r²SCAN+U predicts that tetragonal FeSbO4 (No. 109) has a K_0 of 206 GPa.
r²SCAN gives orthorhombic Nb3Sc2Si4 (No. 63) a K_0 of 150 GPa.
r²SCAN+rVV10 predicts that hexagonal Hf4TlTe5 (No. 187) has a K_0 of 72 GPa.
r²SCAN predicts that Hf2GeC MAX phase has a K_0 of 165 GPa.
r²SCAN+rVV10 predicts that tetragonal Mg3K2Cs2F10 (No. 139) has a K_0 of 66 GPa.
r²SCAN gives CsZr3Se6 (P-31m) a K_0 of 24 GPa.
r²SCAN predicts that Pb2AcBr2F5 (C2/m) has a K_0 of 37 GPa.
r²SCAN predicts that Ag23Hg(AsO4)7(SO4) (C2) has a K_0 of 74 GPa.
r²SCAN gives monoclinic La13Cs11N2Se6S17 (No. 6) a K_0 of 34 GPa.
r²SCAN predicts that orthorhombic AlSi2C2N (No. 36) has a K_0 of 220 GPa.
r²SCAN predicts that orthorhombic TiMgN2 (No. 43) has a K_0 of 170 GPa.
r²SCAN predicts that monoclinic Pb2PO4I (No. 14) has a K_0 of 28 GPa.
r²SCAN+rVV10 gives orthorhombic SnZn2SiN4 (No. 33) a K_0 of 184 GPa.
r²SCAN gives tetragonal Nb5KO8 (No. 83) a K_0 of 183 GPa.
r²SCAN predicts that tetragonal ZrThSb (No. 129) has a K_0 of 100 GPa.
r²SCAN predicts that tetragonal Al6TiSc2 (No. 141) has a K_0 of 101 GPa.
r²SCAN+rVV10 gives triclinic Bi2GeTe5 (No. 2) a K_0 of 31 GPa.
r²SCAN+rVV10 gives RhBi6 (R-3m) a K_0 of 34 GPa.
r²SCAN gives Cu8Si (I4/mmm) a K_0 of 166 GPa.
r²SCAN gives tetragonal ReTiSi4 (No. 123) a K_0 of 197 GPa.
r²SCAN+rVV10 gives orthorhombic Ba5B3O9Br (No. 20) a K_0 of 69 GPa.
GGA-PBEsol predicts that trigonal Zr3Li2N4 (No. 156) has a K_0 of 152 GPa.
r²SCAN predicts that LiTa3Ru4 (I4/mmm) has a K_0 of 238 GPa.
r²SCAN+rVV10 predicts that tetragonal Ta2HfGe (No. 86) has a K_0 of 185 GPa.